DFT results

## ZnInGaO4 (indium gallium zinc oxide) (R3m, no. 160), Cr at the Zn position (CrZn)
HSE06 results
remark: further charges may be stable
E(+3/+2) - E_VBM: 0.36 eV
E_CBM - E(+3/+2): 2.67 eV
E(+2/+1) - E_VBM: 1.95 eV
E_CBM - E(+2/+1): 1.08 eV

## YP7 (P2_1/c, no. 14), holes in the valence band
r2SCAN with spin–orbit coupling results
remark: The undoped crystal's own electrons and holes change the coefficient by 10 μV/K or more up to 10¹⁸ per cm³ at 600 K and up to 10¹⁹ at 900 K, and the second set's often at heavier doping and lower temperature too. Those values, of which some even have their sign reversed, hang on the gap, and on giving electrons and holes the same relaxation time. r2SCAN usually makes a gap too narrow. HSE06 gives these bands a gap of 1.14 eV
S (900 K, doping 1e+18 cm⁻³): -10 uV/K

## Fe4IrGa (P4/mmm, no. 123)
r2SCAN with spin–orbit coupling results
orbital magnetic moment of iridium with spins along c: 0.126 μ_B
orbital magnetic moment of gallium with spins along c: -0.004 μ_B
m_orb(Ir) for M ∥ a: 0.111 μ_B
m_orb(Ga) for M ∥ a: -0.002 μ_B

## Ti2MnPt9 (P4/mmm)
r2SCAN with spin–orbit coupling results
MAE/V: 0.48 MJ/m³
magnetic anisotropy energy (MAE): 0.54 meV per magnetic atom

## Sr2TiIrO6 (Fm-3m, no. 225)
r²SCAN results
absolute local spin moment on Ir including SOC: 0.05 μ_B
total m_s (with SOC): 0.10 μB per formula unit

## I-42d MgSiAs2(001) on P-4m2 AlGaAs2(001) [zincblende (100)], fit 3
r2SCAN+rVV10 with dielectric-dependent hybrid r2SCAN band edges results
remark: not checked against measurements
hole barrier from MgSiAs2 into AlGaAs2: -0.14 eV
electron barrier from AlGaAs2 into MgSiAs2: -0.02 eV

## La2Ni3IrSb4 (P-4m2, no. 115), recoil-free γ-ray resonance absorption by iridium-193
r²SCAN results
Ir quadrupole splitting: -1.89 mm/s
zz component of the Ir electric-field-gradient tensor in its principal axis system: -12.2 ×10²¹ V/m²
EFG asymmetry parameter η at the Ir site: 0.00

## cubic hafnium(IV) nitride (I-43d, no. 220), missing N atom (VN), in equilibrium with the host's decomposition products
r2SCAN with HSE06 band edges results
remark: further charges may be stable
formation energy E_f of the defect with charge +3 for a Fermi level at the top of the valence band: 0.00 eV